Q: What does r2SCAN+rVV10 with HSE06 band edges give for Fm3̄m magnesium stannide (111)/Cmc2₁ Zn₂PN₃(100)?
A: The valence-band edge of Mg₂Sn above that of Zn₂PN₃ is 2.13 eV and the conduction-band edge of Mg₂Sn above that of Zn₂PN₃ is -2.04 eV.

Q: What does r2SCAN+rVV10 with HSE06 band edges give for R3̄m La₂GeI₂(0001)/P4̄2₁m barium trisulfide (101)?
A: The valence-band edge of La₂GeI₂ above that of BaS₃ is -0.0152 eV and the conduction-band edge of La₂GeI₂ above that of BaS₃ is -1.83 eV.